Computed values

Compound, System, Functional, Remark, "Effective activation Gibbs energy at 25 °C (maximum rise above the lowest preceding minimum, reactants included) [kJ/mol]", "log10 k (Eyring, per bond, k in s⁻¹, 25 °C, 1 M etchant)"
the aqueous cleavage of the Si-N bond of Si(NH2)2(OH)-NHSiH3 (a cluster model of silicon nitride) by acid hydrolysis with H3O⁺, "4 further explicit waters, etchant at 1 mol/L, associative path", PBE0-D3(BJ)/SMD//B3LYP-D4, "this method missed its lab check; probably overstates the barrier, as another protonated group would leave first; ωB97M-V's Si-N barriers are far below those from measured etch rates", 58.6, 2.5
the aqueous cleavage of the Si-As bond of SiF3-AsH2 (a cluster model of arsenic-doped silicon) by HF, "3 further explicit waters, etchant at 1 mol/L, associative path", r²SCAN-D4/SMD//B3LYP-D4, this method missed its lab check, 40.5, 5.7
oxidation of the In–P bond in the InP cluster model In(OH)2(H2O)-PH2 by H2O2 in aqueous solution, "1 extra explicit H2O, 1 M etchant, multistep oxidation", PBE0-D3(BJ)/SMD//B3LYP-D4, "this method missed its lab check; the metal has fewer neighbors than in many solids, so may react far more easily than its film; the metal may hold too few waters; ωB97M-V's barriers on metals are below measured ones", 109.8, -6.4
H3PO4-assisted hydrolysis of the Si–O bond in SiH3-OH in water, "extra explicit waters: 3, etchant: 1 M, mechanism: associative", ωB97M-V/C-PCM//B3LYP-D4, this method missed its lab check, 59.1, 2.4